Calculations on cubic barium aluminum actinium telluride BaAlAc<sub>3</sub>Te<sub>3</sub> [Pm-3m, cubic] with r²SCAN+rVV10 yield a net magnetic moment of 0.00 μB per atom.